* CsPbInBr5Cl (space group P1), at 3 GPa: hybrid DFT (HSE06) mean electron mass 0.61 m_e
* Fr4AuBr3 (space group Cmmm): DFT (r2SCAN) mean electron mass 0.56 m_e
* SrTl2MoWO8 (space group R3m): mBJ (remark: doubtful) mean electron mass 3.17 m_e
* Ba2AlNbO6 (space group Fm-3m), +1% biaxial strain in the (111) plane: LAK (remark: doubtful: the result may have an error that comes from the set-up or the analysis) mean electron mass 1.17 m_e